r²SCAN+rVV10 predicts that MgNb2O6 (100) [Pbcn] deposited on CdP2 (100) [Pna2_1] has a work per unit area to separate the interface into two free surfaces of 1.10 J m⁻², a shortest interfacial contact distance of 2.47 Å and an interface dipole of -1.81 eV.